Calculated properties

At the transition-state theory on ωB97M-V//r2SCAN+rVV10 with a CCSD(T) cluster correction level, the reaction O-Si(OEt)3* → O-SiH(OEt)2* + MeCH=O (β-hydride elimination; following O-H* + Si(OEt)4 → O-Si(OEt)3* + EtOH; the grafted Si is bonded to one O of the surface) on α-cristobalite SiO2(101) with 4.9 single silanols per nm² (1.63 nm² cell) (remark: not checked against measurements) shows a decadic logarithm of the kinetic constant for passing over the barrier, k in s⁻¹, at 100 °C of -32.7, a decadic logarithm of the kinetic constant for passing over the barrier, k in s⁻¹, at 200 °C of -23.1, a decadic logarithm of the kinetic constant for passing over the barrier, k in s⁻¹, at 300 °C of -16.8 and a decadic logarithm of the kinetic constant for passing over the barrier, k in s⁻¹, at 400 °C of -12.3.